## HoPdGa4 (Cmcm)
BEEF-vdW results
volume: 18.8 Å³/atom

## ZrSi15S32 (I-4)
B3LYP results
volume: 24.6 Å³/atom

## Sc2NiGe (P2_1/m)
r2SCAN+rVV10 results
volume: 17.6 Å³/atom

## Rb2AgPS4 (P-1)
DFT-r2SCAN results
volume: 27.6 Å³/atom